GaYF$_{6}$ [Fm$\bar{3}$m, no. 225], (001) surface plane, film thickness 16.2 Å
functional: HSE06
calculated minimum direct energy gap: 7.322 eV

Pd$_{12}$FeTi$_{3}$ [P$\bar{6}$m2, no. 187], neutral Fe-on-Ti antisite (site 2 of 2), 48 atoms per supercell
functional: PBEsol
D(E) averaged from about 0.4 eV below to about 0.4 eV above E$_{F}$: 0.650 states/eV per atom
spin polarization near the Fermi level: -17.15 %
total magnetic moment per cell: 17.76 μ_B
maximum spin magnetic moment on a single atom: 3.427 μ_B

Y2Sc2O [P4/mmm], Lu substituting for Sc (12-fold site), 1 in 12
functional: HSE06
D(E) averaged from about 0.4 eV below to about 0.4 eV above E$_{F}$: 0.757 states/eV per atom

Ag$_{6}$SrBa$_{2}$ [P$\bar{3}$1m, no. 162], neutral Sr-on-Ba antisite, 27 atoms per supercell
functional: HSE06
D(E) averaged from about 0.4 eV below to about 0.4 eV above E$_{F}$: 0.352 states/eV per atom

RuW$_{4}$Ta$_{5}$ [P4/mmm, no. 123], (110) surface plane, film thickness 9.0 Å
functional: PBEsol
surface energy σ: 3.12 J/m^2

InAg$_{2}$Mg$_{2}$ [P4/mbm, no. 127], (100) surface plane, film thickness 11.3 Å
functional: mBEEF
workfunction: 3.83 eV

PdRb$_{2}$H$_{4}$ [P4$_{2}$/mnm, no. 136], (100) surface plane, film thickness 11.6 Å
functional: r²SCAN+D3(BJ)
electron affinity: 1.34 eV

ZnNi$_{3}$Ta$_{2}$ [P6$_{3}$/mmc, no. 194], W-for-Ta substitution, on 1 of 12 sublattice sites
functional: MACE-MPA-0 (machine-learned potential)
substitutional energy: 0.28 eV

SnPd$_{4}$Ca$_{2}$Ge$_{3}$ [P$\bar{4}$m2, no. 115], Si-for-Ge substitution (4-fold site), on 1 of 12 sublattice sites
functional: HSE06
substitutional energy: 0.10 eV

Zr2O, (010) film, about 8 Å thick, with Sn for the outermost Zr
functional: PBEsol+SOC
D(E) averaged from about 0.2 eV below to about 0.2 eV above E$_{F}$: 0.501 states/eV per atom

PtTa$_{5}$ [Cmmm, no. 65], (010) surface plane, film thickness 6.7 Å
functional: PBEsol
surface energy σ: 3.12 J/m^2

RuZrBa$_{2}$O$_{6}$ [Fm$\bar{3}$m, no. 225], neutral Zr-on-Ba antisite, supercell size: 30 atoms, reference: pure elements
functional: LDA
remark: doubtful: it includes the strain energy of another functional's geometry
formation energy E$_{f}$: 1.39 eV

ZnIn2Se4 [P-42m]
functional: PET-OMat-S (machine-learned potential)
B$_{0}$: 34 GPa

Mg2Y [I41/amd]
functional: HSE06
calculated band gap: 0.00 eV

Ni$_{2}$HfSi$_{2}$ [I4/mmm, no. 139]
functional: r2SCAN
D(E) averaged from about 0.4 eV below to about 0.4 eV above E$_{F}$: 0.536 states/eV per atom

Pt$_{6}$CrY [P4/mmm, no. 123], neutral Pt vacancy defect (next to 8 Pt and 4 Y), 32 atoms per supercell
functional: r2SCAN
D(E) averaged from about 0.4 eV below to about 0.4 eV above E$_{F}$: 0.886 states/eV per atom
spin polarization near the Fermi level: 32.58 %
total magnetic moment per cell: 11.62 μ_B
maximum spin magnetic moment on a single atom: 3.264 μ_B

Al$_{7}$Cr [Fm$\bar{3}$m, no. 225], neutral Al-on-Cr antisite, 32-atom simulation cell, Al-rich chemical potentials
functional: HSE06
remark: doubtful: it includes the strain energy of another functional's geometry
formation energy E$_{f}$: 0.11 eV

ZrV2Ge2 [P4/mbm]
functional: PET-OMat-S (machine-learned potential)
elastic constant C$_{44}$: 82.28 GPa
maximum zone-centre phonon frequency ω$_{max}$ of the modelled cell: 291.9 cm-1
isotropic Poisson ratio (VRH): 0.279
polycrystalline longitudinal elastic wave velocity v$_{l}$: 5.893 km/s
S-wave velocity of the polycrystalline material: 3.265 km/s
Debye characteristic temperature from elastic data: 429.7 K

Sn$_{2}$Si$_{5}$ [C2/m, no. 12]
functional: HSE06
formation energy: 0.11 eV per atom

Al$_{2}$Co$_{2}$RhRuTa$_{2}$ [P$\bar{4}$m2, no. 115]
functional: PBEsol
D(E) averaged from about 0.4 eV below to about 0.4 eV above E$_{F}$: 0.698 states/eV per atom
spin polarization near the Fermi level: 16.37 %
maximum spin magnetic moment on a single atom: 0.831 μ_B

ordered Hf$_{2.5}$Zr$_{1.5}$N [C2/c, no. 15], neutral Hf vacancy defect (12-fold site), supercell size: 40 atoms, reference: pure elements
functional: r2SCAN
formation energy E$_{f}$: 2.65 eV

Rb$_{4}$HCl$_{2}$Br [P2/m, no. 10], neutral Cl vacancy defect (site 1 of 2), 32 atoms per supercell
functional: HISS
calculated largest gap near E$_{F}$: 2.853 eV
calculated HOMO-LUMO energy gap ΔE$_{HL}$: 0.951 eV
total magnetic moment per cell: 1 μ_B
maximum spin magnetic moment on a single atom: 0.023 μ_B

IrTaHf$_{2}$ [P4/mmm, no. 123], neutral Ir vacancy defect, supercell size: 32 atoms, reference: pure elements
functional: MACE-MPA-0 (machine-learned potential)
formation energy E$_{f}$: 2.34 eV

Ag$_{2}$SrTe$_{2}$ [I4/mmm, no. 139], Se-for-Te substitution, on 1 of 18 sublattice sites
functional: PBEsol
calculated largest gap near E$_{F}$: 0.431 eV
calculated HOMO-LUMO energy gap ΔE$_{HL}$: 0.431 eV

NiCaO$_{3}$ [I4/mcm, no. 140], (100) surface plane, film thickness 10.1 Å
functional: vdW-DF2
remark: doubtful: it includes the strain energy of another functional's geometry
surface energy σ: 0.82 J/m^2

Zn$_{2}$CdTe$_{3}$ [C222$_{1}$, no. 20], neutral Te vacancy defect (next to 2 Cd and 2 Zn), supercell size: 24 atoms, reference: pure elements
functional: PBEsol
formation energy E$_{f}$: 2.51 eV

Cu$_{2}$LaGeSi [I4mm, no. 107], As-for-Si substitution, on 1 of 5 sublattice sites
functional: PBEsol
D(E) averaged from about 0.4 eV below to about 0.4 eV above E$_{F}$: 0.250 states/eV per atom

PuTa2Rh9 [P-3m1]
functional: r2SCAN
D(E) averaged from about 0.4 eV below to about 0.4 eV above E$_{F}$: 0.728 states/eV per atom
spin polarization near the Fermi level: 11.05 %
maximum spin magnetic moment on a single atom: 3.964 μ_B

AlGa$_{3}$PSb$_{3}$ [P3m1, no. 156], (11$\bar{2}$0) surface plane, film thickness 8.4 Å
functional: SevenNet-l3i5 (machine-learned potential)
surface energy σ: 0.41 J/m^2

CoAgF$_{4}$ [Cmmm, no. 65], (010) surface plane, film thickness 10.9 Å
functional: PBEsol+U
remark: not the ground state
net magnetization: 0.67 Bohr magnetons per atom

Cd3Zn2S2Se3 [R3m], (11-20) surface, 8.2 Å film
functional: HSE06
calculated minimum direct energy gap: 2.583 eV

C14 LuMg$_{2}$, (10$\bar{1}$0) surface plane, film thickness 5.1 Å
functional: HSE06
workfunction: 3.49 eV